Simulation summary

Calculations on Zr4NiIr (space group I422) with r2SCAN meta-GGA yield a volumetric mass density of 8.86 g/cm3, a signed distance to the hull of all other phases (positive above) of 18 meV/atom, a cohesive energy of 6.27 eV atom⁻¹ and an electronic density of states at the Fermi level N(EF) of 1.20 per eV per atom. Calculations on CdZn3Te4 (space group P-43m) with r2SCAN+rVV10 yield a bulk modulus B0 of 49 GPa. Calculations on CaPt2Ge2(103) surface (space group P4/nmm) with r2SCAN meta-GGA yield a surface energy γ of 0.9 J m⁻². With BEEF-vdW against the same mixture relaxed again, we obtain for tetragonal YC2 (space group I4/mmm) (compare: mixture) a BEEF-vdW decomposition energy ΔEd (compound minus competing-phase mixture) of 44 meV/atom. Calculations on CaZr2Ir2(110) surface (space group I4/mmm) with r2SCAN meta-GGA yield a WF of 3.6 eV. Calculations on HfTi2Al4 (space group I4/mmm) with r2SCAN meta-GGA yield a volume per atom of 17 Å³ per atom. With HSEsol, we obtain for Pb7PdGa16Te16Se16 (space group P1) a volume per atom of 29 Å³ per atom. Calculations on Mg8Cd7GeSe8S8 (space group Cm) with HSEsol yield a calculated Eg of 1.9 eV. Calculations on Nb2Mo(110) surface (space group I4/mmm) with r2SCAN meta-GGA yield a r2SCAN E_ads(H2O, molecular) of -0.69 eV. With GGA-PBEsol, we obtain for alpha-Zr a volumetric mass density of 6.74 g/cm3, a signed distance to the hull of all other phases (positive above) of 10 meV/atom and an electronic density of states at the Fermi level N(EF) of 0.99 per eV per atom. In experiments on Zr (P63/mmc), the density is 6506 kg/m³ (hcp). Calculations on MnCdSb (space group P4/nmm) with r2SCAN meta-GGA yield a shear elastic modulus of 24 GPa and an elastic modulus of 63 GPa. With r2SCAN+D4, we obtain for BiSb2Se2 (space group C2/m) a volumetric mass density of 6.76 g/cm3 and a signed distance to the hull of all other phases (positive above) of 94 meV/atom. With the study of doping limits (r2SCAN, against HSE06's band edges), we obtain for Na3AlP2 (space group Ibam) an n-type doping limit below the conduction band minimum of -0.06 eV and an EF − EV at the p-type doping limit of 0.30 eV. Calculations on layered antiperovskite Li7O2Br3 with r2SCAN meta-GGA yield a formation enthalpy of -1.8 eV atom⁻¹. Calculations on Tl3InS2 (space group P31m) with r2SCAN+rVV10 yield a volumetric mass density of 7.82 g/cm3, a signed distance to the hull of all other phases (positive above) of 71 meV/atom and a cohesive energy of 3.05 eV atom⁻¹. Calculations on Nb3C(031) surface (space group Pmmn) with r2SCAN meta-GGA yield a surface energy γ of 2.5 J m⁻². With r2SCAN meta-GGA, we obtain for Sr2Ir3O8(0001) surface (space group R-3m) (slab: large) a ΔE_ads(H2O) at the r²SCAN level of -1.15 eV, a ΔE_ads(NH3) at the r²SCAN level of -0.87 eV and a r²SCAN relative adsorption energy ΔΔE_ads(H2O − NH3) of -0.27 eV. Calculations on CoNi3Si4 (space group P21/m) with RPBE (remark: on (012)) yield an EDL capacitance calculated with the RPBE functional of 16.0 μF/cm² and a zero-charge potential calculated with the RPBE functional of -0.12 V. With optB86b-vdW, we obtain for SiS (space group Cmc21) a volumetric mass density of 2.26 g/cm3 and a signed distance to the hull of all other phases (positive above) of 63 meV/atom. Experimentally, SiS (phase not stated) has a density of 1.853 g/cm³ (288 K). Calculations on Y2Bi2As2Se3 (space group P-3m1) with r2SCAN+D4 yield a bulk modulus B0 of 38 GPa. Calculations on Ta3In (space group P4/mmm) with r2SCAN meta-GGA yield a shear elastic modulus of 82 GPa and an elastic modulus of 212 GPa. With GGA-PBEsol, we obtain for ZrTiN2(10-14) surface (space group R-3m) a surface energy γ of 1.5 J m⁻². With GLLB-SC, we obtain for Ba3SnO5 (space group I4/mcm) a calculated Eg,dir − Eg (GLLB-SC) of 0.00 eV. Calculations on Zr2TlC MAX phase with r2SCAN meta-GGA yield an elongation of the equilibrium crystal shape of 1.04, a Wulff shape flatness of 1, a Wulff area fraction of the main facet family of 46 %, an area-weighted mean surface energy from the Wulff construction of 1.76 J m⁻², a ΔEf (5 nm particle) of -0.492 eV atom⁻¹ and an ECS sphericity of 0.93. Calculations on SrIn3 (space group P63/mmc) with r2SCAN+rVV10 yield an elongation of the equilibrium crystal shape of 1.1, a Wulff shape flatness of 1, a Wulff area fraction of the main facet family of 39 %, an area-weighted mean surface energy from the Wulff construction of 0.684 J m⁻², a ΔEf (5 nm particle) of -0.284 eV atom⁻¹ and an ECS sphericity of 0.95. Calculations on Ba8La15ScO32(11-20) surface (space group R-3m) with r2SCAN meta-GGA yield a surface energy γ of 0.9 J m⁻². With r2SCAN+rVV10, we obtain for ScTiGe4 (space group Amm2) a shear elastic modulus of 74 GPa and an elastic modulus of 178 GPa. With r2SCAN meta-GGA, we obtain for Zr6O (space group P2221) a formation enthalpy of -0.9 eV atom⁻¹. With r2SCAN meta-GGA, we obtain for Mo2RuB2(031) surface (space group Pnnm) a surface energy γ of 2.9 J m⁻². Calculations on Ti4TaN4 (space group I4/m) (compare: mixture) with BEEF-vdW yield a BEEF-vdW formation energy of -1.435 eV atom⁻¹, a formation energy uncertainty from the BEEF-vdW ensemble of 0.202 eV atom⁻¹, an ensemble error estimate for the energy with respect to the mixture of competing phases of 6 meV/atom and a proportion of ensemble members predicting it to be more stable than the competing-phase mixture of 0.00 %. Calculations on interstitial P in Gd2S3-type Y2O3 (space group Pnma) with r2SCAN, against HSE06's band edges yield a donor transition level below the conduction band minimum of 1.18 eV, an acceptor transition level relative to the valence band maximum of 3.10 eV and a deepest defect level measured from the nearest band edge of 1.30 eV. Calculations on Pd2HfGa(11-22) surface (space group P63/mmc) with r2SCAN meta-GGA yield a surface energy γ of 1.8 J m⁻².